Simulation summary

monoclinic HfO2, Si–H defect pair (Si_Hf–H_i), charge -1, C1 symmetry, local vibrational mode: the 2nd highest of 6, a bend or wag of H across its bond to Si; r²SCAN; isotope shift of the harmonic wavenumber (³⁰Si in place of ²⁸Si at the defect's Si) -2.7 cm-1
diamond cubic Si, N–O defect pair (N_i–O_i), charge -1, Cs symmetry, local vibrational mode: the highest of 5, an asymmetric Si-O-Si stretch; r²SCAN; isotope shift of the harmonic wavenumber (¹⁸O in place of ¹⁶O at the defect's O) -40.8 cm-1; isotope shift of the harmonic wavenumber (¹⁵N in place of ¹⁴N at the defect's N) -1.1 cm-1
α-quartz SiO2 [No. 154], C interstitial defect, charge 0, C1 symmetry, local vibrational mode: the 2nd highest of 2, an asymmetric Si-C-Si stretch, in a phonon gap; r²SCAN (remark: its lab check passed, but had no case like this); isotope shift of the harmonic wavenumber (¹³C in place of ¹²C at the defect's C) -28.4 cm-1
4H-SiC, C–O defect pair (C_i–O_i), 4H polytype, charge +2, Cs symmetry, local vibrational mode: the 2nd highest of 6 found about its light atoms; r²SCAN (remark: further local modes may be missing); isotope shift of the harmonic wavenumber (¹³C in place of ¹²C at the defect's C) -18.4 cm-1; isotope shift of the harmonic wavenumber (¹⁸O in place of ¹⁶O at the defect's O) -1.8 cm-1; isotope shift of the harmonic wavenumber (¹³C in place of ¹²C at a C 1.43 Å from the defect's C) -16.6 cm-1